Task: estimate the PBEsol result for cubic GaHf4O8 (F-43m) (under biaxial strain of -1.5% in the (001) plane).
Answer: atomic volume 14.7 Å^3/atom

Task: estimate the rVV10 result for tetragonal InCuSb (I4mm).
Answer: atomic volume 22.9 Å^3/atom

Q: What does PBEsol give for orthorhombic AgCuSb2Se4 (Pmn2_1)?
A: The atomic volume is 24.3 Å^3/atom.

Task: estimate the HSE06 result for orthorhombic Cu7Pt2 (Immm).
Answer: atomic volume 12.8 Å^3/atom